{"formula": "amorphous SiC:H dielectric whose H atomic fraction is 42% (represented by Si₄₀C₄₄H₆₀)", "case": "reaction Si-C + H2 → Si-H + H-C of one molecule with one Si-C bond, at one 1.94 Å bond picked for a low transition state, with the attacked Si bonded to 3 C and 1 Si, and the leaving C to 1 H and 3 Si at angles of 105°, 111° and 112° to the bond", "xc": "PBE0-D3(BJ) on r2SCAN+rVV10 geometries", "remark": "the glass is a bond-switching model", "computed E_g (Γ point, unreacted cell without the molecule) [eV]": 4.57, "computed Γ-point band gap of the supercell in the pre-reaction complex [eV]": 4.55, "computed E_g (Γ point, TS) [eV]": 4.09, "computed Γ-point band gap of the product supercell [eV]": 4.63}